Calculations on trigonal CdBe3S2Se2 (P3m1, #156) with GGA-PBEsol yield a volume per atom of 18.0 Å^3/atom. With GGA-PBE, we obtain for trigonal Ga3AlN2As2 (P3m1, #156) a volume per atom of 17.3 Å^3/atom.